Computed values

molybdenum (Im3̄m), S atom adsorption on the (110) surface, unreconstructed vicinal (5 4 1̄) surface, steps along [11̄1], terrace width 11.5 Å, one S per 8.1 Å of step length, S at a step site, bound to 2 step-edge Mo / PBEsol / height h above the ideal (unrelaxed) step edge: 1.53 Å / lateral offset from the unrelaxed step edge toward the lower terrace: 0.85 Å / shortest S-Mo interatomic distance: 2.30 Å